Computed values

hydroxylated (101) face of α-cristobalite SiO2 with 4.9 OH nm⁻² present as single silanols, band of the O-H stretch of weakly hydrogen-bonded OH bonded to Si (the higher in wavenumber of 2 such; 2 modes per cell) at the reacting site before the step O-H* + Hf(MeCp)2Me(OMe) → O-Hf(MeCp)Me(OMe)* + MeCpH, 1.6 nm² cell by rev-vdW-DF2 (remark: such values missed their lab check in r2SCAN+rVV10) => mean harmonic wavenumber weighted by IR intensity 3622 1/cm